Crystal	Case	Functional	Remark	Result
aqueous cleavage of the Ti-N bond of Ti(NH2)3-NHTi(NH2)3 (a cluster model of a nitrogen-rich nitride of Ti) by HF	3 added explicit waters, c(etchant) = 1 mol/L, via initial addition of the new group to the metal	PBE0-D3(BJ)/SMD//B3LYP-D4	this method missed its lab check; the metal has fewer neighbors than in many solids, so may react far more easily than its film; the metal may hold too few waters; ωB97M-V's barriers on metals are below measured ones; forms with a further bridge, which can be much lower, were left out	ΔG‡(25 °C, largest rise from reactants or any earlier minimum, incl. off-path) 40.8 kJ/mol; log10 of the reaction rate per bond in 1/s from the Eyring equation at 25 °C with 1 M etchant 5.6
Si–N bond cleavage in Si(NH₂)₂(OH)-N(SiH₃)₂ (silicon nitride cluster model) via acid hydrolysis with aqueous H₃O⁺	3 additional explicit waters, etchant concentration 1 mol/L, associative mechanism, alternative to the lowest-energy path located	r²SCAN-D4/SMD//B3LYP-D4	this method missed its lab check; ωB97M-V's Si-N barriers are far below those from measured etch rates	activation free energy at 25 °C (largest rise from the reactants or any earlier minimum) 73.9 kJ/mol
aqueous cleavage of the Si-H bond of Si-H on the dimer of a nine-atom cage cut from Si(100) and capped with H (a cluster model of silicon) by HF2⁻	3 extra explicit H2O, [etchant] = 1 M, direct, adduct-free alternative to the lowest pathway found	ωB97M-V/SMD//B3LYP-D4	this method missed its lab check	activation free energy at 25 °C (largest rise from the reactants or any earlier minimum) 123.4 kJ/mol
the aqueous cleavage of the Si-Ge bond of SiH(SiH3)2-GeH3 (a cluster model of SiGe) by water	3 further explicit waters, in pure water, direct path with no adduct	LC-ωPBE-D3(BJ)/SMD//B3LYP-D4	this method missed its lab check; ωB97M-V's barriers for Ge and SiGe are far above those from measured etch rates	activation free energy at 25 °C (largest rise from the reactants or any earlier minimum) 149.7 kJ/mol; log10 of the Eyring rate constant per bond (s⁻¹) in pure water at 25 °C -13.4